DFT results

amorphous RuO2 film on Ru(0001) bearing 3.8 OH/nm² (model of the native oxide on Ru), reaction MoCl5 → MoCl4* + Cl* at a full inhibitor layer of (dimethylamino)trimethylsilane (bound by SiMe3(NMe2) + H* → SiC3H9* + C2H7N; 2.5 per nm²), less one molecule per cell,, 1.57 nm² supercell, gas pressure 10 Pa by transition-state theory on optB88-vdW//r2SCAN+rVV10 (remark: not checked against measurements; its electronic state is in doubt; one patch of a glass that a learned potential made; with estimated vibrations) → Arrhenius activation energy at 400 °C, relative to the adsorbed state 0.29 eV, log10 of the rate constant from the adsorbed state in s⁻¹ at 400 °C 11.1, log10 of the backward rate constant (s⁻¹) at 400 °C 12.7, log10 of the forward rate per site in s⁻¹ at 400 °C, ignoring the reverse reaction 4.1
hydroxylated rutile SnO2(110), with 4.7 terminal OH and 4.7 bridging OH per nm², surface O atom (bonded to Sn, and to Si of the adsorbate; accepting an H bond from O; level with the adsorbate-free surface's top heavy atom) beside the adsorbed product of the step O-H* + SiMe3(NMe2) → O-SiMe3* + HNMe2, coverage 0.78 per nm² by r2SCAN+rVV10 (remark: the product may have lower forms) → bonded O–Sn distance 2.01 Å, bond length between surface O and adsorbate Si 1.66 Å, r(H···A) as hydrogen-bond acceptor from O–H 1.77 Å
SiMe2Cl2 adsorbed on α-cristobalite SiO2(101) with 2.4 OSiMe3 and 2.4 OH per nm², molecular adsorption, coverage 0.61 nm⁻² by r2SCAN+rVV10 (remark: one of several forms of this termination) → minimum nonbonded Cl(ads)···H(surf) distance 2.87 Å, maximum adsorption-induced Si–Cl bond length change 0.013 Å
cubic cadmium sulfide (F-43m), Ag-for-Cd substitution (Ag_Cd) by HSE06 hybrid DFT (remark: a lower state may be missing; a further charge may be stable) → most positive stable charge 0.00 e, lowest stable net charge -1 e
bilayer MoSe2 (0° twist, sliding from AbA BcB to AbA CaC), in-plane lattice strained +1% along both axes, site letters run upward, cations lowercase and anions uppercase by DFT-LDA (remark: the same calculation in r2SCAN+rVV10 missed its lab check) → FK-model width of a shear domain boundary 3.30 nm
CH3C(CH2)CH3 adsorbate on W(110) by RPBE//rev-vdW-DF2 (remark: the same calculation in rev-vdW-DF2 missed its lab check on binding energies) → harmonic Gibbs free energy of adsorption at 10 Pa and 200 °C 0.77 eV, harmonic Gibbs free energy of adsorption at 10 Pa and 300 °C 1.05 eV, harmonic Gibbs free energy of adsorption at 10 Pa and 400 °C 1.32 eV
amorphous In-Ga oxide (In:Ga = 1:5), Ga atom (bonded to 5 O at 1.82 to 2.18 Å), defect-free, quenched sample 2 by HSE06 on r2SCAN geometries (remark: such values missed their lab check; a learned potential made the glass; the sign means little, as η is near 1) → ⁷¹Ga quadrupole coupling C_Q (eQV_zz/h) 21.7 MHz
B3-type AlN with Sc at 33.3% cation-site occupancy, zero external stress, random alloy modelled by one Al32Sc16N48 SQS by HSE06 on r2SCAN+rVV10 geometries (remark: not checked against measurements) → VBM position with the wurtzite VBM as zero, anion-aligned -0.15 eV, conduction band edge position relative to the wurtzite conduction band edge, aligned at the anions -0.64 eV
an N vacancy near the interface of Si2N2O on Si(001), 1.4 Å into the amorphous Si2N2O from interface 1, total charge +2, reaction: H in the N vacancy → the vacancy + H on a nearby anion by HISS + transition-state theory with a kT/h prefactor (remark: one path at one site in one model; the products have a lower arrangement; not checked against measurements) → log10 k_−1 (k_−1 in s⁻¹, reverse step, ZPE-corrected) at 125 °C 4.3, log10 k_−1 (k_−1 in s⁻¹, reverse step, ZPE-corrected) at 400 °C 8.0
wurtzite GaN with 41.7% Lu on the cation sublattice, zero external stress, random alloy modelled by one Ga28Lu20N48 SQS by DFT (PBEsol) (remark: not checked against measurements) → thickness coupling coefficient kt² 12.6 %
clean (111) surface of copper, reaction [C5H4N]* + Hf(NMe2)4 → NMe2* + [C5H4N]Hf(NMe2)3* (Hf(NMe2)4 = tetrakis(dimethylamido)hafnium) at a full inhibitor layer of pyridine (bound by pyridine → C5H4N* + ½ H2; 4.7 per nm²), less one molecule per cell,, 1.48 nm² supercell, gas pressure 10 Pa by transition-state theory on optB88-vdW//r2SCAN+rVV10 (remark: not checked against measurements; from a constrained structure, not a true saddle; the final products' energy is unknown; with estimated vibrations) → lg(r_net / s⁻¹) per site, competing pathways excluded, T = 150 °C -13.8, lg(r_net / s⁻¹) per site, competing pathways excluded, T = 250 °C -12.2, lg(r_net / s⁻¹) per site, competing pathways excluded, T = 350 °C -11.1
isolated neutral P–Hg diatomic system, lowest-energy state found, separate α and β spatial orbitals by scalar-relativistic Hartree-Fock (remark: unlike r2SCAN's) → difference between the numbers of majority- and minority-spin electrons at 2 Å 3